DFT results

rev-vdW-DF2 predicts that the reaction RhCp(CO)2* → Rh(CO)2* + (Cp)* on Rh(211) precovered with 1.7 (Cp) per nm² (1.78 nm² cell) (remark: the layer rearranges into a higher form than its reference, and a lower one may exist; the search may have missed a lower arrangement of the layer) has a TS Rh···C distance (bond cleavage) of 3.25 Å, an imaginary frequency of the transition state (magnitude, rigid slab) of 78 cm-1, a Bader charge on the adsorbate in the transition state (net) of -0.62 e and a ΔZPE‡ (forward) of -0.01 eV.